Crystal & Space group & Functional & Remark & Minimum optical phonon frequency ω$_{min}$ at the Γ point (imaginary modes negative) [cm^-1] \\
\hline
tetragonal Sc$_{3}$Ru$_{2}$Au & P4/mmm, no. 123 & MACE-MPA-0 (machine-learned potential) & - & 70.53 \\
YFe2BSi & I4mm & DFT (PBEsol) & doubtful: it relaxed to a cell whose proportions differ from the given one's by over 8% & 181.6 \\
CoPdSi & P4/nmm & DFT (PBEsol) & - & 127.3 \\
hexagonal Nb$_{4}$GeC$_{2}$Sb & P$\bar{6}$m2, no. 187 & PET-OMAD-S (machine-learned potential) & - & 86.05 \\
monoclinic Mg$_{2}$TaN$_{3}$ & C2/m, no. 12 & optPBE-vdW & - & 28.64 \\
SrZnO2 & Pna21 & MACE-MPA-0 (machine-learned potential) & - & 57.70 \\
orthorhombic La$_{3}$Ni$_{2}$Ge$_{2}$ & Immm, no. 71 & SevenNet-l3i5 (machine-learned potential) & - & 37.06 \\
hexagonal YNi$_{2}$Ge & P6$_{3}$/mmc, no. 194 & DFT (PBEsol) & - & 84.76 \\
rhombohedral CsRbO & R3m, no. 160 & DFT (PBEsol) & - & 63.38 \\
tetragonal Ni$_{4}$Zn$_{3}$Ge & I4/mmm, no. 139 & MACE-MPA-0 (machine-learned potential) & - & 123.1 \\
tetragonal HfRuPtSi$_{2}$ & I$\bar{4}$m2, no. 119 & PET-OMat-S (machine-learned potential) & - & 66.73 \\
trigonal HfTaGaC & P$\bar{3}$m1, no. 164 & SevenNet-0 (machine-learned potential) & - & 38.98 \\
Au8Ag3Al2 & Cmmm & DFT (PBEsol) & - & 31.09 \\
tetragonal NiCu$_{4}$ & I4/mmm, no. 139 & DFT (PBEsol) & - & 113.6 \\
rhombohedral silver orthotellurate & R$\bar{3}$, no. 148 & DFT (PBEsol) & - & 50.98 \\
cubic NiAlP & F$\bar{4}$3m, no. 216 & MACE-MPA-0 (machine-learned potential) & - & 221.7 \\